Computed values

Al<sub>2</sub>NP in No. 166, (10-10) facet, 4.6-Å-thick slab
functional: revPBE
remark: doubtful: the k-mesh, or the interpolation on it, may be too coarse
electronic DOS in a window of about ±0.2 eV centered on the Fermi energy: 0.309 states/eV per atom

MnP (manganese monophosphide) in No. 62, (001) facet, 5.8-Å-thick slab
functional: PBEsol
remark: doubtful
electronic DOS in a window of about ±0.2 eV centered on the Fermi energy: 1.347 states/eV per atom